Crystal	Symmetry	Case	Functional	Remark	Result	experimental value
monoclinic FePt2Ni8	C2/m	(100) facet, 18.5 Å film	DFT (r2SCAN)	-	E_surf 2.35 J/m²	-
rhombohedral Ca3CoRhO6	R-3c	In on the Rh site (In_Rh), 1 in 4	DFT-PBEsol	doubtful: the run may have ended in a false, metastable or unconverged electronic or spin state	density of states N(E) averaged over approximately E_F ± 0.4 eV 0.411 states/eV per atom; spin polarisation of the electronic states near the Fermi level -64.77 %	-
monoclinic Li2MnBr5	Cm	Ge on the Mn site (Ge_Mn), 1 in 4	DFT-PBEsol	doubtful: the moment doesn't fit the electron count, so bands are partly filled on this k-mesh	total spin magnetic moment of the cell 4.333 μ_B; largest atomic spin magnetic moment 3.672 μ_B	-
triclinic Ga6N2PAs3	P1	neutral vacancy on the Ga sublattice (V_Ga) (site 5 of 6), 24-atom cell	DFT (r2SCAN)	-	density of states N(E) averaged over approximately E_F ± 0.4 eV 0.231 states/eV per atom	-
monoclinic Co3In2O8	C2/m	(110) facet, 14.8 Å film	HISS	-	magnetic moment 0.18 μB per atom	-
cubic calcium nitride hydride	Fd-3m	(001) facet, 12.5 Å film	HSE12s	doubtful: it includes the strain energy of another functional's geometry	E_surf 0.64 J/m²	-
rhombohedral Pb3Sn2S2Se3	R3m	(11-20) facet, 8.4 Å film	MS0	doubtful: the cells may differ in a second way, such as a distortion that only some of them made, so their differences needn't come from the stated change	theoretical band-gap energy 1.19 eV	-
thenardite-type cadmium orthosilicate	-	(001) facet, 5.9 Å film	MS-B86bl	-	conduction band minimum below the vacuum level 4.88 eV	-
2H-gold	-	(11-20) facet, 5.7 Å film	DFT (LDA)	doubtful: it includes the strain energy of another functional's geometry	E_surf 1.69 J/m²	Au (Fm-3m): mean surface energy = 1.39 J/m² (at the melting point)
tetragonal Nb2Fe	I4/mmm	neutral Fe on the Nb site (Fe_Nb), 27-atom cell, Nb-rich	hybrid DFT (HSE06)	doubtful: it includes the strain energy of another functional's geometry	defect formation energy -0.39 eV	-
trigonal Ni2Al2Se5	P-3m1	-	r2SCAN+rVV10	not the ground state; doubtful	density of states N(E) averaged over approximately E_F ± 0.2 eV 0.382 states/eV per atom	-
LiBa2CuP2	P-6m2	-	SevenNet-l3i5 (machine-learned potential)	-	elastic stiffness c44 27.33 GPa; ν_VRH 0.263; polycrystalline longitudinal sound velocity 4.364 km/s; transverse elastic wave velocity in the polycrystal 2.475 km/s; Debye characteristic temperature from elastic data 282.3 K	-